Calculated properties

HSE06 hybrid DFT gives Al1 H6 Mg1 Na1 (R3) a calculated E_gap of 3.10 eV.

HSE06 hybrid DFT predicts that Li2 O3 Se1 (C2/m) has a calculated smallest direct band-gap energy Eg,dir of 5.79 eV.

r2SCAN meta-GGA gives F7 Sr1 Ta1 (P21) an average volume per atom of 16.1 Å³ per atom.

r²SCAN+rVV10 gives Co1 Ga4 Th1 (Cmcm) a total magnetic moment per atom of 0.00 μ_B/atom.

r2SCAN meta-GGA predicts that Ca5 Na1 O8 Ta1 (Immm) has an E_f of -3.13 eV per atom.

HSE06+D3 gives 12R-PbI2 a calculated E_gap of 2.82 eV. When PbI2 (P-3m1) is measured, the band gap is 2.3 eV.

PBEsol interface line-up with HSE06 oxide band edges predicts that TiN/2.1 nm HfO2/0.5 nm SiO2 (O plane: 1 N, contact plane: 4 Hf, 2nd-plane vacancies: 2) has a WF_eff of 4.00 eV.

the learned potential PET-MAD (on structures that it relaxed and DFT didn't) predicts that Be2 Ge1 O7 Y2 (P-421m) (ion: Cu, by: interstitial) has a Cu interstitial migration barrier (MLIP) of 0.84 eV and an Em (Cu_i, 3D, MLIP) of 0.97 eV.